- hcp Hf: GGA-PBE lattice parameter along the a axis 3.202 Å, lattice constant c 5.055 Å, density ρ 13.21 g/cm^3, avg. NN distance rNN 3.132 Å, average bond length from Hf to its 12 closest atoms 3.167 Å [measured: a = 3.2 Å (hexagonal), density 13.3 g/cm³ (hcp (A3 type), 293 K, X-ray density)]
- BiSbTe3, nanosheet, parallel-stacked bilayer with Te directly above non-interfacial Te: PBE+D3(BJ) lattice parameter along the a axis 4.307 Å, avg. NN distance rNN 3.056 Å, geometric thickness (center to center of the outermost atoms) 17.52 Å, interlayer separation d (center to center) 10.05 Å
- monoclinic Zn3SSeTe in Cm: GGA-PBE lattice parameter along the a axis 13.57 Å, unit cell dimension b 4.099 Å, lattice constant c 5.769 Å, density ρ 4.970 g/cm^3, avg. NN distance rNN 2.438 Å, β (conventional cell) 115.1 deg
- cubic BeFeCoSi in F-43m: GGA-PBEsol lattice parameter along the a axis 5.317 Å, density ρ 6.712 g/cm^3, avg. NN distance rNN 2.302 Å, average bond length from Co to its 8 closest atoms 2.302 Å
- SnSeTe, nanosheet, double layer, interlayer rotation 180°, Te at the Sn top site: PBE+D3(BJ) lattice parameter along the a axis 3.951 Å, avg. NN distance rNN 2.827 Å, geometric thickness (center to center of the outermost atoms) 9.651 Å, interlayer separation d (center to center) 6.236 Å
- Sb2SeTe2, nanosheet, two monolayers in the same orientation, tellurium above tellurium: PBE+D3(BJ) lattice parameter along the a axis 4.174 Å, avg. NN distance rNN 2.952 Å, geometric thickness (center to center of the outermost atoms) 17.04 Å, interlayer separation d (center to center) 9.787 Å
- CdInAlS4, nanosheet, parallel-stacked bilayer with S directly above non-interfacial S: PBE+D3(BJ) lattice parameter along the a axis 3.835 Å, avg. NN distance rNN 2.376 Å, geometric thickness (center to center of the outermost atoms) 22.00 Å, interlayer separation d (center to center) 12.49 Å
- TaS2, nanosheet, bilayer, one layer rotated by 180°, S directly above S: r2SCAN+D3(BJ) lattice parameter along the a axis 3.369 Å, avg. NN distance rNN 2.466 Å, geometric thickness (center to center of the outermost atoms) 9.523 Å, interlayer separation d (center to center) 6.489 Å